Relaxed structures from a DFT study of interstitial Li at the Si core of the basal 90° Shockley partial in SiC (P63mc)

They can include metastable forms and reference structures, such as a clean host or a free molecule. Learned potentials proposed many of the starting structures, and made any amorphous part.

The defect in the dipole's cell (C448LiSi448, charge +1), relaxed in r2SCAN:
897
Lattice="19.5527 -20.1928 -1.5565 17.7566 20.1928 1.5522 0 0 12.3107" pbc="T T T"
Si 8.975 -2.386 -0.185
C 8.89 -5.503 -0.063
C 17.582 -17.965 -0.015
Si 19.376 -17.341 -0.01
C 19.456 -15.449 -0.011
Si 15.942 -14.792 -0.012
Si 21.246 -14.823 -0.012
C 15.97 -12.904 -0.012
C 21.284 -12.921 -0.014
Si 14.206 -12.272 -0.012
Si 19.513 -12.288 -0.012
Si 24.853 -12.311 -0.02
C 14.204 -10.401 -0.013
C 19.52 -10.396 -0.012
C 24.865 -10.398 -0.014
Si 12.429 -9.788 -0.014
Si 17.742 -9.765 -0.011
Si 23.082 -9.758 -0.012
Si 28.433 -9.764 -0.016
C 12.411 -7.916 -0.019
C 17.719 -7.873 -0.01
C 23.073 -7.846 -0.01
C 28.443 -7.83 -0.009
Si 8.883 -7.352 -0.035
Si 14.17 -7.281 -0.012
Si 19.487 -7.242 -0.009
Si 24.854 -7.205 -0.008
Si 30.237 -7.212 -0.017
C 14.129 -5.405 -0.009
C 19.434 -5.351 -0.008
C 24.823 -5.29 -0.003
C 30.265 -5.287 -0.019
Si 10.644 -4.886 -0.019
Si 5.411 -4.812 -0.021
Si 15.872 -4.748 -0.006
Si 21.197 -4.708 -0.008
Si 32.099 -4.712 -0.011
Si 26.61 -4.637 0.034
C 10.653 -3.055 -0.009
C 5.493 -2.926 -0.019
C 15.772 -2.857 0.001
C 21.081 -2.811 -0.01
C 32.211 -2.805 -0.015
Si 13.987 -2.253 0.003
Si 3.794 -2.238 0.01
Si 19.259 -2.198 -0.005
Si 30.463 -2.178 -0.011
Si 24.617 -2.119 0.017
C 13.783 -0.366 0.027
C 19.052 -0.312 -0.002
C 36.016 -0.304 -0.007
C 26.544 -2.699 0.094
C 4.057 -0.345 0.07
Si 5.935 0.244 0.122
Si 11.99 0.229 0.071
Si 27.075 0.606 0.418
Si 9.406 0.205 1.201
C 8.073 -3.027 1.362
Si 25.023 0.547 1.426
C 8.968 2.096 1.413
C 20.234 -17.98 1.532
C 22.121 -15.466 1.528
C 16.807 -15.432 1.526
Si 23.921 -14.851 1.521
Si 18.587 -14.807 1.526
C 13.325 -12.882 1.527
C 18.623 -12.912 1.526
C 23.954 -12.939 1.521
Si 16.857 -12.28 1.526
Si 22.179 -12.296 1.525
C 11.549 -10.409 1.526
C 16.859 -10.398 1.526
C 22.19 -10.395 1.527
C 27.54 -10.408 1.522
Si 9.772 -9.805 1.524
Si 15.084 -9.775 1.526
Si 20.407 -9.763 1.528
Si 25.76 -9.757 1.525
C 9.764 -7.942 1.511
C 15.062 -7.893 1.525
C 20.39 -7.862 1.529
C 25.761 -7.833 1.529
Si 11.529 -7.324 1.526
Si 16.822 -7.256 1.529
Si 22.164 -7.228 1.53
Si 27.548 -7.195 1.535
C 6.258 -5.456 1.515
C 11.509 -5.463 1.529
C 16.771 -5.371 1.532
C 22.115 -5.332 1.532
C 27.557 -5.27 1.548
Si 8.03 -4.876 1.457
Si 13.241 -4.786 1.529
Si 18.523 -4.726 1.532
Si 23.886 -4.681 1.535
Si 29.386 -4.667 1.536
C 2.893 -2.871 1.541
C 13.167 -2.896 1.541
C 18.41 -2.833 1.535
C 23.766 -2.784 1.54
C 29.463 -2.762 1.533
Si 6.375 -2.358 1.526
Si 11.396 -2.31 1.526
Si 16.606 -2.216 1.542
Si 21.927 -2.175 1.535
Si 33.142 -2.176 1.537
C 1.348 -0.317 1.55
C 21.687 -0.292 1.533
C 33.368 -0.283 1.499
Si 19.885 0.33 1.541
Si 35.173 0.338 1.523
Si 29.951 0.415 1.536
C 19.721 2.221 1.543
Si 5.184 2.797 1.543
Si 10.752 2.758 1.515
Si 16.151 2.822 1.546
Si 21.462 2.868 1.542
Si 31.865 2.9 1.542
C 5.25 4.698 1.535
C 10.688 4.661 1.531
C 16.066 4.713 1.543
C 21.394 4.75 1.546
C 31.922 4.781 1.541
Si 7.057 5.308 1.508
Si 12.469 5.316 1.539
Si 17.836 5.356 1.543
Si 28.424 5.465 1.548
C 7.078 7.23 1.526
C 12.444 7.227 1.541
C 17.798 7.251 1.544
C 23.118 7.285 1.548
C 28.425 7.325 1.542
Si 10.655 7.853 1.538
Si 16.013 7.869 1.543
Si 21.34 7.889 1.545
Si 26.649 7.92 1.548
C 10.658 9.773 1.542
C 16.008 9.764 1.544
C 21.329 9.766 1.543
C 26.643 9.778 1.538
Si 14.231 10.4 1.544
Si 19.558 10.396 1.544
Si 24.867 10.385 1.54
C 14.253 12.307 1.547
C 19.573 12.287 1.545
C 24.866 12.251 1.535
Si 16.044 12.927 1.547
Si 21.349 12.899 1.542
C 16.1 14.823 1.549
C 21.391 14.781 1.543
Si 17.898 15.449 1.549
Si 27.645 -2.117 1.619
C 11.155 -0.42 1.592
C 16.389 -0.331 1.559
Si 3.157 0.303 1.567
Si 14.567 0.285 1.583
C 3.355 2.195 1.55
C 14.38 2.178 1.55
C 30.085 2.293 1.554
C 24.897 2.399 1.558
Si 26.648 3.015 1.612
C 26.66 4.859 1.576
Si 23.142 5.408 1.553
C 18.011 17.346 1.555
Si 16.267 17.994 1.551
C 28.151 -0.236 1.691
C 6.747 -0.522 1.758
C 8.278 -0.526 2.471
Si 8.809 -2.357 2.905
Si 8.883 -7.339 3.045
C 8.879 -5.479 3.02
Si 10.618 -4.83 3.049
Si 24.67 -2.122 3.047
C 30.825 -0.251 3.012
C 24.396 -0.239 3.011
Si 7.943 2.719 2.971
C 7.955 4.643 3.026
C 17.577 -17.964 3.064
Si 19.371 -17.34 3.068
C 19.453 -15.448 3.066
Si 15.951 -14.78 3.066
Si 21.243 -14.822 3.065
C 15.976 -12.897 3.066
C 21.282 -12.92 3.064
Si 14.209 -12.275 3.067
Si 19.511 -12.288 3.065
Si 24.855 -12.313 3.058
C 14.206 -10.404 3.066
C 19.519 -10.396 3.066
C 24.867 -10.399 3.063
Si 12.432 -9.793 3.064
Si 17.741 -9.766 3.066
Si 23.083 -9.758 3.065
Si 28.433 -9.763 3.065
C 12.418 -7.926 3.059
C 17.718 -7.874 3.067
C 23.075 -7.846 3.068
C 28.443 -7.831 3.074
Si 14.172 -7.283 3.063
Si 19.486 -7.242 3.068
Si 24.856 -7.204 3.068
Si 30.236 -7.211 3.077
C 14.132 -5.406 3.064
C 19.432 -5.353 3.071
C 24.83 -5.29 3.069
C 30.265 -5.29 3.086
Si 5.412 -4.817 3.065
Si 15.872 -4.746 3.071
Si 21.194 -4.71 3.071
Si 32.093 -4.702 3.076
Si 26.618 -4.63 3.078
C 5.499 -2.94 3.072
C 10.575 -2.936 3.056
C 15.768 -2.853 3.078
C 21.075 -2.816 3.072
C 32.188 -2.804 3.077
C 26.567 -2.692 3.081
Si 3.789 -2.248 3.08
Si 13.977 -2.247 3.085
Si 19.257 -2.199 3.075
Si 30.421 -2.116 3.076
C 13.698 -0.365 3.14
C 3.975 -0.349 3.109
C 19.042 -0.315 3.074
C 36.006 -0.302 3.074
Si 5.769 0.241 3.145
Si 0.511 0.322 3.093
Si 17.242 0.312 3.086
Si 22.537 0.362 3.056
Si 32.573 0.362 3.051
C 6.07 2.132 3.066
C 11.662 2.121 3.086
C 17.068 2.205 3.083
C 22.348 2.248 3.085
C 32.712 2.255 3.074
C 27.524 2.375 3.143
Si 2.491 2.831 3.092
Si 13.451 2.783 3.09
Si 18.82 2.845 3.08
Si 24.059 2.939 3.109
Si 34.49 2.873 3.075
Si 29.275 3.004 3.092
C 13.376 4.682 3.081
C 18.739 4.731 3.082
C 24.027 4.806 3.104
C 29.299 4.852 3.081
Si 9.759 5.279 3.065
Si 15.156 5.335 3.083
Si 20.497 5.375 3.084
Si 31.071 5.439 3.081
Si 25.777 5.453 3.112
C 9.758 7.209 3.075
C 15.122 7.239 3.082
C 20.462 7.263 3.083
C 25.768 7.315 3.092
Si 7.978 7.862 3.069
Si 13.333 7.859 3.082
Si 18.682 7.879 3.082
Si 23.991 7.907 3.087
Si 29.31 7.922 3.082
C 13.332 9.767 3.083
C 18.672 9.765 3.082
C 23.983 9.772 3.08
Si 11.554 10.416 3.082
Si 16.899 10.398 3.083
Si 22.21 10.392 3.081
C 11.57 12.343 3.086
C 16.92 12.297 3.085
C 22.217 12.271 3.08
Si 13.371 12.944 3.086
Si 18.702 12.917 3.084
Si 23.991 12.869 3.074
C 13.418 14.845 3.089
C 18.756 14.808 3.087
Si 20.543 15.427 3.085
Si 15.231 15.463 3.089
C 15.341 17.363 3.091
Si 18.918 17.979 3.095
Si 11.819 0.22 3.187
Si 27.878 0.565 3.436
Si 8.341 0.214 4.293
C 8.059 -3.006 4.495
Si 29.972 0.542 4.468
C 8.796 2.082 4.502
C 20.233 -17.978 4.605
Si 22.041 -17.358 4.609
C 22.12 -15.464 4.602
C 16.805 -15.434 4.604
Si 18.586 -14.808 4.606
Si 23.921 -14.849 4.596
C 13.322 -12.889 4.606
C 18.623 -12.913 4.605
C 23.953 -12.938 4.596
Si 16.857 -12.28 4.606
Si 22.179 -12.296 4.602
C 11.549 -10.41 4.603
C 16.859 -10.397 4.606
C 22.19 -10.394 4.604
C 27.539 -10.41 4.6
Si 9.773 -9.806 4.599
Si 15.084 -9.773 4.604
Si 20.408 -9.761 4.605
Si 25.76 -9.756 4.603
C 9.766 -7.944 4.584
C 15.061 -7.89 4.604
C 20.392 -7.86 4.607
C 25.76 -7.83 4.608
Si 11.528 -7.321 4.589
Si 16.822 -7.256 4.606
Si 22.167 -7.225 4.607
Si 27.544 -7.184 4.613
C 6.258 -5.462 4.597
C 11.507 -5.458 4.582
C 16.77 -5.371 4.609
C 22.123 -5.326 4.608
C 27.535 -5.245 4.625
Si 8.022 -4.867 4.556
Si 13.247 -4.797 4.603
Si 18.522 -4.727 4.61
Si 23.899 -4.672 4.607
Si 29.34 -4.61 4.61
C 2.895 -2.865 4.621
C 13.181 -2.917 4.613
C 18.407 -2.834 4.613
C 23.806 -2.768 4.6
C 29.338 -2.631 4.605
Si 11.415 -2.364 4.626
Si 6.379 -2.298 4.608
Si 16.607 -2.217 4.617
Si 21.941 -2.174 4.604
Si 33.135 -2.175 4.61
C 1.364 -0.317 4.64
C 16.403 -0.331 4.624
C 21.686 -0.294 4.584
C 33.364 -0.283 4.604
Si 14.592 0.287 4.641
Si 19.884 0.329 4.604
Si 35.167 0.338 4.615
Si 25.113 0.39 4.604
C 3.37 2.189 4.633
C 14.396 2.181 4.623
C 19.716 2.221 4.619
C 24.956 2.286 4.634
C 30.14 2.39 4.617
Si 10.683 2.685 4.599
Si 5.205 2.782 4.627
Si 16.158 2.825 4.622
Si 21.456 2.868 4.621
Si 31.893 2.939 4.615
C 10.655 4.62 4.61
C 5.257 4.688 4.615
C 16.071 4.715 4.62
C 21.391 4.752 4.623
C 26.662 4.832 4.649
C 31.94 4.808 4.617
Si 7.064 5.294 4.587
Si 12.452 5.296 4.616
Si 17.838 5.357 4.621
Si 23.136 5.42 4.631
Si 28.425 5.451 4.63
C 7.08 7.223 4.604
C 12.436 7.216 4.618
C 17.799 7.252 4.621
C 23.113 7.292 4.626
C 28.425 7.316 4.622
Si 10.653 7.853 4.615
Si 16.014 7.87 4.621
Si 21.337 7.892 4.623
Si 26.65 7.918 4.627
C 10.658 9.773 4.619
C 16.008 9.765 4.621
C 21.327 9.768 4.621
C 26.643 9.776 4.617
Si 14.231 10.402 4.622
Si 19.557 10.397 4.622
Si 24.868 10.387 4.618
C 14.253 12.31 4.625
C 19.572 12.287 4.623
C 24.867 12.256 4.612
Si 16.044 12.928 4.624
Si 21.348 12.898 4.62
C 16.099 14.823 4.627
C 21.39 14.779 4.622
Si 17.897 15.45 4.627
C 18.01 17.349 4.633
Si 16.264 17.994 4.632
Si 27.381 -2.065 4.674
C 6.595 -0.402 4.687
Si 3.185 0.298 4.666
Si 26.665 2.974 4.677
C 11.024 -0.534 4.836
C 26.895 -0.233 4.791
C 9.483 -0.554 5.513
Si 8.975 -2.386 5.97
C 17.582 -17.964 6.139
Si 19.375 -17.341 6.144
C 19.456 -15.449 6.144
Si 15.941 -14.793 6.143
Si 21.246 -14.823 6.143
C 15.97 -12.904 6.143
C 21.284 -12.921 6.141
Si 14.206 -12.272 6.143
Si 19.513 -12.287 6.143
Si 24.853 -12.311 6.135
C 14.204 -10.401 6.142
C 19.52 -10.396 6.143
C 24.865 -10.398 6.141
Si 12.429 -9.788 6.141
Si 17.742 -9.765 6.144
Si 23.083 -9.757 6.143
Si 28.433 -9.764 6.139
C 12.411 -7.916 6.136
C 17.719 -7.873 6.145
C 23.075 -7.845 6.146
C 28.443 -7.832 6.146
Si 8.883 -7.352 6.12
Si 14.17 -7.282 6.143
Si 19.487 -7.242 6.146
Si 24.856 -7.201 6.147
Si 30.235 -7.209 6.139
C 8.89 -5.503 6.092
C 14.129 -5.405 6.146
C 19.434 -5.351 6.148
C 30.261 -5.288 6.136
Si 10.644 -4.886 6.136
Si 5.411 -4.812 6.134
Si 15.872 -4.748 6.149
Si 21.196 -4.708 6.146
Si 32.084 -4.691 6.144
C 10.653 -3.055 6.146
C 5.493 -2.926 6.136
C 21.08 -2.812 6.144
C 32.165 -2.783 6.139
Si 30.379 -2.109 6.126
C 24.231 -0.262 6.106
C 36.017 -0.304 6.146
C 30.642 -0.217 6.071
Si 22.484 0.352 6.131
Si 32.503 0.373 6.12
C 11.688 2.122 6.142
Si 7.954 2.723 6.09
C 7.958 4.646 6.125
Si 9.759 5.282 6.144
Si 7.978 7.862 6.146
C 24.828 -5.286 6.152
Si 26.616 -4.622 6.184
C 15.772 -2.857 6.156
C 26.563 -2.684 6.243
Si 13.986 -2.253 6.159
Si 3.794 -2.238 6.165
Si 19.259 -2.198 6.15
Si 24.635 -2.116 6.166
C 13.783 -0.366 6.183
C 4.058 -0.345 6.226
C 19.052 -0.313 6.154
Si 11.99 0.229 6.226
Si 0.506 0.323 6.165
Si 17.236 0.312 6.167
C 6.101 2.141 6.183
C 17.065 2.204 6.163
C 22.344 2.246 6.154
C 32.699 2.257 6.152
C 27.515 2.352 6.228
Si 13.464 2.795 6.153
Si 18.82 2.842 6.16
Si 24.062 2.936 6.158
Si 34.485 2.87 6.156
Si 29.268 2.952 6.172
C 13.381 4.689 6.156
C 18.739 4.729 6.161
C 24.027 4.803 6.161
C 29.293 4.821 6.167
Si 15.159 5.339 6.157
Si 20.497 5.374 6.162
Si 25.781 5.443 6.182
Si 31.064 5.428 6.158
C 9.759 7.211 6.152
C 15.123 7.24 6.158
C 20.462 7.262 6.162
C 25.769 7.309 6.168
Si 13.334 7.858 6.156
Si 18.682 7.879 6.161
Si 23.993 7.905 6.164
Si 29.31 7.923 6.159
C 13.334 9.765 6.159
C 18.672 9.765 6.161
C 23.984 9.77 6.158
Si 11.556 10.412 6.159
Si 16.899 10.398 6.161
Si 22.211 10.391 6.159
C 11.576 12.332 6.164
C 16.92 12.297 6.163
C 22.218 12.27 6.158
Si 13.372 12.946 6.165
Si 18.702 12.918 6.162
Si 23.992 12.867 6.153
C 13.42 14.847 6.168
C 18.756 14.809 6.164
Si 20.543 15.43 6.163
Si 15.23 15.464 6.167
C 15.339 17.364 6.169
Si 18.92 17.98 6.175
Si 5.935 0.244 6.277
Si 27.169 0.538 6.526
Si 9.406 0.205 7.356
C 8.073 -3.027 7.518
Si 8.03 -4.876 7.612
C 33.371 -0.281 7.647
Si 25.076 0.534 7.559
C 8.968 2.096 7.568
C 20.234 -17.979 7.687
C 22.121 -15.465 7.683
C 16.808 -15.431 7.681
Si 23.921 -14.851 7.676
Si 18.588 -14.806 7.681
C 13.326 -12.881 7.682
C 18.623 -12.912 7.681
C 23.954 -12.939 7.676
Si 16.858 -12.279 7.681
Si 22.179 -12.296 7.68
C 11.549 -10.409 7.681
C 16.859 -10.397 7.681
C 22.19 -10.395 7.682
C 27.54 -10.408 7.678
Si 9.772 -9.805 7.679
Si 15.084 -9.775 7.682
Si 20.407 -9.763 7.683
Si 25.76 -9.757 7.68
C 9.765 -7.942 7.666
C 15.062 -7.893 7.681
C 20.389 -7.862 7.684
C 25.761 -7.833 7.684
Si 11.529 -7.324 7.681
Si 16.822 -7.256 7.684
Si 22.164 -7.228 7.684
Si 27.548 -7.194 7.688
C 6.258 -5.456 7.671
C 11.509 -5.463 7.684
C 16.771 -5.371 7.687
C 22.115 -5.332 7.686
C 27.557 -5.27 7.699
Si 13.241 -4.786 7.684
Si 18.523 -4.726 7.687
Si 23.885 -4.68 7.687
Si 29.385 -4.659 7.688
C 2.893 -2.871 7.696
C 13.167 -2.896 7.697
C 18.409 -2.833 7.69
C 23.765 -2.784 7.686
C 29.455 -2.758 7.691
Si 6.375 -2.358 7.681
Si 11.396 -2.31 7.681
Si 16.606 -2.216 7.697
Si 21.928 -2.176 7.686
Si 33.125 -2.174 7.679
C 11.155 -0.42 7.747
C 1.349 -0.317 7.705
C 16.389 -0.331 7.714
C 21.69 -0.293 7.687
Si 3.157 0.303 7.722
Si 14.567 0.285 7.738
Si 19.887 0.329 7.696
Si 35.173 0.338 7.675
Si 29.929 0.401 7.666
C 3.355 2.195 7.705
C 14.38 2.178 7.705
C 19.722 2.221 7.698
C 30.084 2.291 7.71
C 24.912 2.384 7.71
Si 5.184 2.797 7.699
Si 10.752 2.757 7.67
Si 16.15 2.822 7.701
Si 21.464 2.867 7.696
Si 31.862 2.898 7.695
C 5.25 4.698 7.69
C 10.688 4.661 7.686
C 16.066 4.713 7.698
C 21.394 4.75 7.701
C 26.665 4.844 7.731
C 31.921 4.781 7.697
Si 7.057 5.308 7.663
Si 12.469 5.316 7.695
Si 17.835 5.356 7.699
Si 23.144 5.406 7.707
Si 28.425 5.463 7.701
C 7.078 7.23 7.682
C 12.443 7.227 7.696
C 17.797 7.251 7.699
C 23.118 7.283 7.703
C 28.425 7.324 7.697
Si 10.655 7.853 7.693
Si 16.012 7.87 7.699
Si 21.34 7.889 7.7
Si 26.65 7.919 7.703
C 10.658 9.773 7.697
C 16.007 9.765 7.699
C 21.329 9.765 7.698
C 26.644 9.777 7.693
Si 14.23 10.401 7.699
Si 19.558 10.396 7.699
Si 24.867 10.385 7.695
C 14.253 12.309 7.703
C 19.573 12.287 7.7
C 24.866 12.251 7.69
Si 16.043 12.928 7.702
Si 21.349 12.899 7.697
C 16.098 14.823 7.705
C 21.391 14.781 7.698
Si 17.896 15.449 7.705
C 18.009 17.346 7.71
Si 16.263 17.994 7.706
Si 27.662 -2.095 7.752
Si 26.662 2.991 7.758
C 6.747 -0.522 7.913
C 28.158 -0.24 7.9
C 8.278 -0.526 8.627
Si 8.809 -2.357 9.061
C 30.84 -0.244 9.145
Si 7.943 2.719 9.126
C 17.578 -17.964 9.219
Si 19.372 -17.339 9.223
C 19.454 -15.447 9.221
Si 15.954 -14.777 9.221
Si 21.243 -14.822 9.22
C 15.978 -12.895 9.221
C 21.282 -12.92 9.219
Si 14.209 -12.274 9.223
Si 19.512 -12.287 9.221
Si 24.855 -12.313 9.213
C 14.206 -10.403 9.221
C 19.519 -10.396 9.222
C 24.866 -10.399 9.219
Si 12.432 -9.793 9.219
Si 17.741 -9.766 9.222
Si 23.083 -9.759 9.221
Si 28.433 -9.763 9.219
C 12.417 -7.926 9.214
C 17.718 -7.874 9.223
C 23.074 -7.847 9.223
C 28.442 -7.83 9.229
Si 8.883 -7.339 9.201
Si 14.172 -7.283 9.218
Si 19.486 -7.243 9.223
Si 24.854 -7.206 9.223
Si 30.235 -7.208 9.232
C 8.879 -5.479 9.175
C 14.132 -5.406 9.219
C 19.432 -5.353 9.226
C 24.826 -5.294 9.224
C 30.262 -5.284 9.243
Si 5.411 -4.817 9.22
Si 10.618 -4.83 9.204
Si 15.872 -4.746 9.226
Si 21.194 -4.71 9.225
Si 32.092 -4.699 9.23
Si 26.612 -4.641 9.222
C 5.499 -2.94 9.228
C 10.575 -2.936 9.211
C 15.769 -2.853 9.233
C 21.075 -2.817 9.226
C 32.187 -2.8 9.236
C 26.545 -2.704 9.203
Si 3.789 -2.247 9.235
Si 13.978 -2.247 9.241
Si 19.257 -2.199 9.229
Si 24.656 -2.123 9.191
Si 30.42 -2.108 9.222
C 19.042 -0.315 9.228
C 36.006 -0.302 9.227
C 24.411 -0.24 9.159
Si 0.511 0.322 9.247
Si 17.242 0.312 9.241
Si 22.546 0.362 9.205
Si 32.586 0.365 9.195
C 6.07 2.132 9.222
C 11.661 2.121 9.241
C 17.068 2.205 9.238
C 22.352 2.247 9.238
C 32.715 2.257 9.229
Si 2.491 2.831 9.247
Si 13.451 2.783 9.245
Si 18.821 2.845 9.235
Si 34.493 2.874 9.229
Si 29.278 3.011 9.24
C 7.955 4.643 9.181
C 13.376 4.682 9.236
C 18.739 4.731 9.237
C 29.299 4.856 9.236
Si 9.759 5.279 9.22
Si 15.156 5.335 9.238
Si 20.497 5.375 9.238
Si 31.072 5.441 9.235
C 9.758 7.209 9.23
C 15.121 7.239 9.238
C 20.462 7.263 9.238
C 25.769 7.313 9.245
Si 7.978 7.862 9.224
Si 13.333 7.86 9.237
Si 18.682 7.879 9.238
Si 23.992 7.907 9.241
Si 29.31 7.922 9.236
C 13.332 9.768 9.238
C 18.672 9.765 9.238
C 23.983 9.771 9.235
Si 11.554 10.418 9.237
Si 16.899 10.398 9.238
Si 22.211 10.392 9.237
C 11.569 12.345 9.241
C 16.92 12.297 9.24
C 22.218 12.271 9.236
Si 13.369 12.949 9.24
Si 18.702 12.917 9.239
Si 23.991 12.869 9.229
C 18.756 14.807 9.242
C 13.413 14.852 9.241
Si 20.543 15.427 9.24
Si 15.227 15.465 9.242
C 15.333 17.365 9.243
Si 18.918 17.979 9.249
C 13.698 -0.365 9.295
C 3.975 -0.349 9.264
Si 5.769 0.241 9.301
Si 11.819 0.22 9.342
C 27.532 2.373 9.313
Si 24.066 2.931 9.256
C 24.029 4.801 9.257
Si 25.779 5.449 9.261
Si 27.879 0.563 9.604
Si 8.341 0.214 10.448
Si 30.042 0.584 10.581
C 9.765 -7.944 10.739
Si 11.528 -7.321 10.744
C 11.507 -5.458 10.737
Si 8.022 -4.867 10.711
C 8.059 -3.006 10.651
C 21.688 -0.293 10.735
C 8.796 2.082 10.658
Si 7.064 5.294 10.743
C 20.233 -17.978 10.761
Si 22.041 -17.358 10.765
C 22.12 -15.464 10.758
C 16.806 -15.434 10.76
Si 18.587 -14.808 10.761
Si 23.921 -14.849 10.751
C 13.322 -12.888 10.761
C 18.623 -12.913 10.76
C 23.953 -12.938 10.752
Si 16.858 -12.279 10.761
Si 22.178 -12.296 10.757
C 11.549 -10.409 10.758
C 16.859 -10.397 10.762
C 22.19 -10.395 10.759
C 27.539 -10.409 10.755
Si 9.773 -9.806 10.754
Si 15.084 -9.773 10.76
Si 20.408 -9.762 10.76
Si 25.76 -9.757 10.758
C 15.061 -7.89 10.759
C 20.391 -7.86 10.762
C 25.76 -7.831 10.763
Si 16.822 -7.256 10.762
Si 22.166 -7.226 10.762
Si 27.543 -7.185 10.768
C 6.258 -5.462 10.752
C 16.77 -5.371 10.764
C 22.122 -5.326 10.764
C 27.531 -5.242 10.78
Si 13.247 -4.797 10.759
Si 18.523 -4.727 10.765
Si 23.897 -4.675 10.762
Si 29.337 -4.611 10.768
C 2.895 -2.865 10.776
C 13.181 -2.917 10.768
C 18.408 -2.834 10.769
C 23.803 -2.768 10.754
C 29.341 -2.616 10.776
Si 11.415 -2.364 10.781
Si 6.379 -2.298 10.764
Si 16.607 -2.217 10.772
Si 21.938 -2.174 10.758
Si 33.151 -2.176 10.754
Si 27.284 -2.124 10.792
C 6.595 -0.402 10.842
C 1.363 -0.317 10.795
C 16.403 -0.331 10.779
C 33.368 -0.283 10.757
Si 3.184 0.298 10.821
Si 14.593 0.287 10.796
Si 19.884 0.329 10.757
Si 35.171 0.339 10.77
Si 25.107 0.389 10.758
C 3.37 2.189 10.789
C 14.396 2.181 10.779
C 19.717 2.221 10.772
C 24.956 2.285 10.791
C 30.149 2.41 10.773
Si 10.683 2.685 10.754
Si 5.205 2.783 10.782
Si 16.158 2.825 10.776
Si 21.456 2.867 10.773
Si 31.906 2.95 10.77
Si 26.661 2.985 10.83
C 10.655 4.62 10.765
C 5.257 4.688 10.77
C 16.071 4.715 10.775
C 21.391 4.751 10.777
C 26.66 4.839 10.803
C 31.944 4.814 10.773
Si 12.452 5.296 10.772
Si 17.838 5.357 10.776
Si 23.136 5.42 10.782
Si 28.424 5.453 10.785
C 7.08 7.223 10.759
C 12.435 7.216 10.773
C 17.799 7.252 10.776
C 23.114 7.292 10.78
C 28.425 7.318 10.778
Si 10.653 7.853 10.77
Si 16.014 7.87 10.776
Si 21.338 7.892 10.777
Si 26.65 7.918 10.781
C 10.658 9.773 10.774
C 16.008 9.765 10.776
C 21.327 9.768 10.776
C 26.643 9.776 10.771
Si 14.231 10.402 10.776
Si 19.557 10.397 10.777
Si 24.868 10.387 10.773
C 14.253 12.31 10.777
C 19.572 12.286 10.778
C 24.867 12.256 10.767
Si 16.044 12.928 10.778
Si 21.348 12.898 10.775
C 16.099 14.824 10.779
C 21.39 14.779 10.777
Si 17.897 15.45 10.781
C 18.01 17.349 10.786
Si 16.263 17.994 10.781
C 11.024 -0.534 10.991
C 26.897 -0.242 10.974
C 9.483 -0.554 11.668
Li 28.723 -0.759 11.944
C 30.661 -0.227 12.229
Si 7.954 2.723 12.245
C 24.224 -0.262 12.263
Si 0.507 0.323 12.321
Si 17.236 0.312 12.322
Si 22.475 0.352 12.284
Si 32.52 0.374 12.278
C 6.1 2.141 12.338
C 11.688 2.122 12.297
C 17.065 2.204 12.318
C 22.34 2.247 12.308
C 32.702 2.257 12.308
Si 13.464 2.795 12.308
Si 18.82 2.842 12.315
Si 24.055 2.942 12.311
Si 34.489 2.87 12.312
Si 29.265 2.955 12.331
C 7.958 4.646 12.28
C 13.381 4.689 12.311
C 18.739 4.729 12.315
C 24.025 4.806 12.314
C 29.292 4.821 12.323
Si 9.759 5.282 12.3
Si 15.159 5.339 12.312
Si 20.498 5.374 12.317
Si 31.064 5.43 12.314
Si 25.777 5.45 12.335
C 9.759 7.211 12.307
C 15.123 7.24 12.314
C 20.463 7.262 12.317
C 25.768 7.313 12.322
Si 7.978 7.862 12.302
Si 13.334 7.858 12.311
Si 18.682 7.878 12.316
Si 23.991 7.907 12.318
Si 29.31 7.924 12.314
C 13.334 9.765 12.313
C 18.672 9.765 12.316
C 23.983 9.771 12.313
Si 11.556 10.412 12.314
Si 16.899 10.398 12.316
Si 22.21 10.391 12.314
C 11.576 12.332 12.318
C 16.92 12.297 12.317
C 22.217 12.27 12.313
Si 13.373 12.942 12.318
Si 18.702 12.918 12.317
Si 23.992 12.867 12.308
C 13.424 14.843 12.32
C 18.756 14.809 12.319
Si 20.543 15.43 12.318
Si 15.234 15.462 12.32
C 15.347 17.362 12.321
Si 18.919 17.98 12.329
C 27.501 2.376 12.387
